Computed values

According to HSE06, a near-interface C dangling bond (top-layer C_Si, three C–C back bonds) in model 4 of polar-face 4H-SiC/SiO2 (0.9 Å into the 4H-SiC from interface 1, the Si face, (0001), of 4H-SiC against SiO2, total charge -1, reaction: C-H → bare C + H in a nearby bond) (remark: one path at one site in one model; the bonds that change differ from those named; the products have a lower arrangement; this method missed its lab check) has an energy of the final state relative to the neutral passivated site alone and an electron at the conduction edge of 4H-SiC of 3.71 eV.